Simulation summary

| Compound | Space group | Case | Theory | E$_{strained}$ − E$_{unstrained}$ [meV per atom] | ⟨σ$_{∥}$⟩ (tension positive) [GPa] |
|---|---|---|---|---|---|
| Hf2MoCN2 | P3m1, #156 | -0.5% isotropic strain within the (0001) plane | PET-OMat-S (machine-learned potential) | 0.806 | -2.250 |
| Hf$_{2}$Ta$_{3}$Nb$_{2}$C$_{7}$ | I4mm | biaxially strained by -2% in the (001) plane | MACE-MPA-0 (machine-learned potential) | 23.98 | -17.30 |